{"compound": "tetragonal Ir₂CaAs₂", "space_group": "P4/nmm", "method": "r2SCAN", "unscreened Drude plasma frequency ħω_p [eV]": 3.84, "minimum Drude plasma frequency over polarization directions [eV]": 2.06, "first (lowest) plasmon energy [eV]": 19.85, "plasmonic figure of merit −ε′/ε″ at 633 nm": 0.15, "solar absorptance at zero transmittance [%]": 46, "daylight transmittance of a 10 nm film [%]": 34}